Simulation summary

Within PBEsol on HSE06 geometries, a substitutional Ru impurity at the Ga site in gallium mononitride (charge 0, spin 1/2, about Cs symmetry, nucleus: Ga with 4 N at 1.94 to 1.95 Å, 3.24 Å from the atom with the most spin, mean of 2 alike) is found to have a ⁶⁹Ga quadrupole coupling constant of -2.67 MHz and a local spin population from Voronoi analysis of 0.012 electrons.